{"formula": "CNH* → NH* + C* on the Si-terminated (210) facet of HfSi in the b < c < a axis setting", "xc": "harmonic transition-state theory on rev-vdW-DF2", "remark": "this method missed its lab check on barriers; the surface itself rearranges; a much lower path may exist", "log10 of the forward rate constant in s⁻¹ (200 °C)": 0.2, "log10 of the forward rate constant in s⁻¹ (300 °C)": 2.4, "log10 of the forward rate constant in s⁻¹ (400 °C)": 4.0, "log10 of the backward rate constant in s⁻¹ (300 °C, per site at unit coverages)": -3.3}
{"formula": "surface reaction CH2CHO* + O* ⟶ CH2CO* + OH* on the Pt(111) slab", "xc": "harmonic transition-state theory on optB88-vdW//rev-vdW-DF2", "remark": "the same calculation in rev-vdW-DF2 missed its lab check on barriers", "log10 of the forward rate constant in s⁻¹ (200 °C, per site at unit coverages)": 2.3, "log10 of the forward rate constant in s⁻¹ (300 °C, per site at unit coverages)": 4.3, "log10 of the forward rate constant in s⁻¹ (400 °C, per site at unit coverages)": 5.7, "log10 of the backward rate constant in s⁻¹ (300 °C, per site at unit coverages)": -1.2}
{"formula": "the reaction Si2H6* → 2 SiH3* on Si-terminated tetragonal MoSi2(112) precovered with 4.8 Cl per nm²", "case": "1.24 nm² cell", "xc": "harmonic transition-state theory on RPBE//rev-vdW-DF2", "remark": "the surface itself rearranges; the layer rearranges into a higher form than its reference, and a lower one may exist; DFT didn't follow the whole path; further bonds break past the saddle; the reactant is unbound in this method, so this means little", "log10 of the forward rate constant in s⁻¹ (200 °C)": -3.7, "log10 of the forward rate constant in s⁻¹ (300 °C)": -1.1, "log10 of the forward rate constant in s⁻¹ (400 °C)": 0.8}
{"formula": "surface reaction cyclo[CH(SiCl)CHCHCHCH]* → (Cp)* + SiCl* over Sc/Si-terminated ScSi(010), axis setting c < a < b", "xc": "harmonic transition-state theory on rev-vdW-DF2", "remark": "this method missed its lab check on barriers; the path may rise further; only an estimate, as no saddle converged", "log10 of the forward rate constant in s⁻¹ (200 °C)": 10.1, "log10 of the forward rate constant in s⁻¹ (300 °C)": 10.3, "log10 of the forward rate constant in s⁻¹ (400 °C)": 10.5}